PBEsol run on CaS2O5 (space group C2/c) finished: density ρ = 2.450 g/cm3, mean nearest-neighbour distance = 1.624 Å, length of lattice vector a = 7.953 Å, unit-cell edge length b = 11.28 Å, cell parameter along the c axis = 6.530 Å, lattice angle β of the conventional cell = 121.5 °